DFT results

According to r2SCAN's bands fitted to HSE06's (with spin-orbit coupling), Mg3In2Se6 [R-3m] (temperature: 600, bands: hse06, carriers: electrons, doping: 19) has an energy gap E_g of the band structure used, at the HSE06+SOC level of 1.44 eV.

At the r2SCAN's bands fitted to HSE06's (with spin-orbit coupling) level, ReTeSe [F-43m] shows an energy gap E_g of the band structure used, at the HSE06+SOC level of 0.41 eV.